Calculated properties

- In1 Ti1 (Pmma, orthorhombic): PBEsol electron-phonon coupling constant λ 0.361, electrons' mean free path at 300 K 3.794 nm